At the DFT (r2SCAN) level, K₂MnF₅ (potassium pentafluoromanganate(III)) (P4/mmm, #123) (remark: not the ground state; doubtful) shows an average electron effective mass of 3.11 m₀.
At the optB88-vdW level, a Pb-for-As substitution (Pb(As)) (site 3 of 3) in Ca₂NbNi₃As₄ (C222, #21) (1/12 substitution) (remark: doubtful: it includes the strain energy of another functional's geometry) shows a substitutional energy of 2.03 eV.
According to hybrid DFT (HSE06), IrRhPt₄Al₈ (P2/m, #10) has a formation energy per atom of -1.20 eV/atom.
At the hybrid DFT (HSE06) level, a (0 1 0)-oriented surface of MnPdTe₄ (C2/m, #12) (6.0-Å-thick slab) shows a total magnetic moment per atom of 0.68 Bohr magnetons per atom.
According to r2SCAN+D3(BJ), Sc substituting for Bi (6-fold site) in BiO2 (P-1) (1 in 12) has a substitutional energy of -3.73 eV.
According to DFT (r2SCAN), ZrPtIn (F4̄3m, #216) has a lattice parameter a of 6.410 Å, a ρ of 10.12 g/cm³, a mean nearest-neighbour (NN) spacing of 2.776 Å and a closest atom–atom distance of 2.776 Å.
According to HISS, the (001) surface of CoVO4 (C2/m) (11.8 Å film) has a computed minimum direct energy gap of 3.402 eV.
According to DFT-PBEsol, a neutral Mg vacancy (V(Mg)) (11-fold site) in Mg₈ScPt₆ (R3̄, #148) (30 atoms/cell) has a DOS within ~0.4 eV of E_F of 0.377 states/eV per atom.